DFT results

## gaseous LaEt2(NH2), name: amidodiethyllanthanum
ωB97X-D3(BJ) results
center-to-ligand La-C separation: 2.492 angstrom
La–N interatomic distance: 2.309 angstrom
C–La–C angle: 117 degrees
C–La–N valence angle: 120 degrees